transition-state theory on rev-vdW-DF2//r2SCAN+rVV10 (no better than guessing on published processes) gives the initial uptake of tris(acetylacetonato)ruthenium with no inhibitor on disordered RuO2 layer on Ru(0001), with 3.8 OH per nm² (a model of ruthenium's native oxide) versus amorphous Si3N4 with 4.3 NH2 and 4.3 NH per nm² (precursor at 10 Pa) (remark: this method missed its lab check on sticking probabilities; first steps on ideal surfaces, not a film's selectivity; one patch of a glass that a learned potential made; the slab has a lower form; this approach missed its lab check on selectivity; uptake on oxidised Ru may be too low) an orders of magnitude in uptake-rate ratio, oxidized Ru over Si3N4, at 150 °C of 9.1, an orders of magnitude in uptake-rate ratio, oxidized Ru over Si3N4, at 250 °C of 7.2 and an orders of magnitude in uptake-rate ratio, oxidized Ru over Si3N4, at 350 °C of 6.0.